Calculated properties

Sc₅Ga₂Bi in I4/mcm; r²SCAN; shear modulus of elasticity: 43 GPa; Young's modulus: 109 GPa
Y7In3N2 in Cmmm; PBEsol; shear modulus of elasticity: 51 GPa; Young's modulus: 127 GPa
M-type LuTaO₄ in C2/c; r²SCAN; shear modulus of elasticity: 79 GPa; Young's modulus: 207 GPa
Cu₂CdGeTe₄ in I4̄2m; r2SCAN+rVV10; shear modulus of elasticity: 23 GPa; Young's modulus: 59 GPa
CuGeAsS in R3m; r2SCAN+rVV10; shear modulus of elasticity: 40 GPa; Young's modulus: 102 GPa
Ag2CuCoO4 in P2/m; r²SCAN; shear modulus of elasticity: 49 GPa; Young's modulus: 134 GPa
NbS2Cl2 in C2/m; r2SCAN+rVV10; shear modulus of elasticity: 19 GPa; Young's modulus: 47 GPa
Ti₄O₃N in Pm3̄m; r²SCAN; shear modulus of elasticity: 110 GPa; Young's modulus: 285 GPa